First-principles data

When TiGaO3 in R3c is calculated with LDA (VWN) (remark: doubtful: it includes the strain energy of another functional's geometry), the energy of mixing from Ga2O3 and Ti2O3 in the R-3c structure is 148.1 meV/atom.
We ran rMS-RPBEl on GaO6Ti3 in #146 (remark: doubtful: it includes the strain energy of another functional's geometry) and found that its energy of mixing from Ga2O3 and Ti2O3 in the R-3c structure is 41.92 meV/atom.